DFT results

- Pm6S4Zn (Cmcm, No. 63): r2SCAN+rVV10 volume 25 Å³/atom
- CdZr2 (I4/mmm, No. 139): DFT-r2SCAN volume 22 Å³/atom
- BiIn2La (P4/mmm, No. 123): r2SCAN+rVV10 volume 28 Å³/atom
- Sc2YZn9 (R-3m, No. 166): DFT-r2SCAN volume 17 Å³/atom
- Cu3Li2 (P-1, No. 2): DFT-r2SCAN volume 13 Å³/atom
- Tl4SiS4 (Cc): r2SCAN+rVV10 volume 27 Å³/atom
- ordered Mg0.8Cd0.2Se (Cmc21, No. 36): r2SCAN+rVV10 volume 26 Å³/atom
- CaHfO3 (calcium hafnate) (R3c, No. 161): DFT-r2SCAN volume 13 Å³/atom